First-principles data

According to r2SCAN, Al4In4P3As5 [No. 8] has a lattice parameter a of 13.60 Å, a b lattice parameter of 4.099 Å, a lattice parameter c of 14.27 Å, a ρ_calc of 4.386 g/cm3, an average distance from each atom to its closest neighbor of 2.469 Å and a β (conventional cell) of 100.1 deg.
At the r2SCAN level, GeSi5 [P3m1] (at 1.5 GPa) shows a calculated direct band gap of 1.821 eV.
According to optB86b-vdW, LaIrCo2 [C2/m] (remark: doubtful: it includes the strain energy of another functional's geometry) has an E_f of -0.2 eV atom⁻¹.
In experiments on CuInSe2 (I-42d), the formation enthalpy is -200 kJ/mol. According to HSE06, copper indium diselenide [No. 156] (remark: doubtful: it includes the strain energy of another functional's geometry) has an E_f of -0.5 eV atom⁻¹.